crystal	case	method	remark	result
cubic Y2O3	substitutional zinc on the yttrium site, charge +1, spin 1, on the Y site with 6 O at a mean 2.28 Å, about C2 symmetry, nucleus: Y with 6 O at 2.23 to 2.36 Å, 2.36 Å from the atom with the most spin, mean of 2 alike	HSE06	a lower, rearranged state exists	local spin population from Voronoi analysis -0.006 electrons; s-projected spin magnetization within the atom's PAW sphere -0.001 electrons; atomic p spin population ρ_p (PAW sphere) -0.004 electrons; atomic d spin population ρ_d (PAW sphere) -0.007 electrons
monolayer hexagonal BN (h-BN), freestanding	recoil ejection of N from the surface, outermost N held by 3 N-B bonds to the surface, knocked at 25° to the outward normal with a random open azimuth, 20.71 eV recoil, single trajectory, 4.06 nm² slab cell, 0 K	r2SCAN molecular dynamics	-	restoring force on the nitrogen atom at t = 3.8 fs 4.42 eV/Å; restoring force on the nitrogen atom at t = 7.41 fs 7.91 eV/Å; restoring force on the nitrogen atom at t = 10.92 fs 8.12 eV/Å; restoring force on the nitrogen atom at t = 16.1 fs 3.90 eV/Å; restoring force on the nitrogen atom at t = 22.26 fs 3.41 eV/Å; restoring force on the nitrogen atom at t = 29.6 fs 2.16 eV/Å
initially clean Cu(110) with 11.2 N atoms added per nm²	recoil ejection of N from the surface, 0.72 nm² slab at 0 K, outermost N launched along the outward normal, 4 bonds to substrate Cu	RPBE on r2SCAN geometries	the same calculation in r2SCAN missed its lab check on differences between elements' cohesive energies	rigid dissociation energy for loss of neutral N (no atoms relaxed) 4.95 eV
V_O near the amorphous-Al2O3/SnO(001) interface	2.7 Å into the amorphous Al2O3 from interface 1, total charge +1, reaction: H in the O vacancy → the vacancy + H on a nearby anion	r2SCAN+rVV10 + harmonic transition-state theory	one path at one site in one model; only H's modes are counted; no tunnelling; not checked against measurements	k_H/k_D for the forward reaction at 125 °C 1.7; k_H/k_D for the forward reaction at 400 °C 1.5